Simulation summary

InGa2SbAs4 (space group No. 25)
functional: r2SCAN
density of states within about 0.2 eV of the Fermi level: 0.224 states/eV per atom